Task: estimate the GW (G₀W₀@HSE06) result for trigonal SnPbMgS₃ in P3m1.
Answer: calculated Eg^dir 1.077 eV

Task: estimate the r²SCAN result for BaLaTi2N5 in P4/mmm (+1% uniaxial strain along [001]).
Answer: spectral reflectance at 589 nm 21.34 %, n(589 nm) 2.544, imaginary part of the refractive index at 589 nm 0.614, n(193 nm) 1.957 and imaginary part of the refractive index at 193 nm 1.271

Task: estimate the SevenNet-0 (machine-learned potential) result for CdZn7S5Se3 in P3m1.
Answer: V/N 22.2 Å³ per atom

Q: What does HSEsol give for hexagonal NbS in P6₃/mmc (hexagonal wurtzite as starting point)?
A: The mean Fermi velocity ⟨vF⟩ is 5.306 10⁵ m/s.

Q: What does LDA give for rhombohedral Ga₂Al₄NiY in R3̄m?
A: The N(E) within ~0.2 eV of EF is 0.428 states/eV per atom.

Task: estimate the LDA result for monoclinic Sn₂InSb₃ in Cm (using the AuSn₂Sb₃ cell parameters).
Answer: N(E) within ~0.4 eV of EF 0.377 states/eV per atom

Q: What does HSE06 give for orthorhombic NbKO₃ (remark: doubtful)?
A: The hole eff. mass (directional harmonic avg.) is 1.529 m0.

Task: estimate the EAM (force field) result for MgAu5Ag2 in I4/mmm (-0.75% biaxial strain in the (100) plane).
Answer: V/N 17.1 Å³ per atom

Task: estimate the optB88-vdW result for A15 AuNb₃ (uniaxial [001] strain of +0.75%).
Answer: N(E) within ~0.2 eV of EF 1.468 states/eV per atom

Task: estimate the r²SCAN result for permingeatite (Cu₃SbSe₄) (ε = +2% along [001], all other strain components zero).
Answer: N(E) within ~0.2 eV of EF 0.276 states/eV per atom, strain energy 2.176 meV per atom and uniaxial stress σ (positive in tension) 1.630 GPa

Q: What does TM give for NaZrPO5 in C2/c (remark: doubtful: it includes the strain energy of another functional's geometry)?
A: The enthalpy of formation is -2.77 eV atom⁻¹.

Q: What does SCAN+rVV10 give for orthorhombic Ni₈Y₂SiGe in Immm?
A: The calculated energy band gap is 0.00 eV.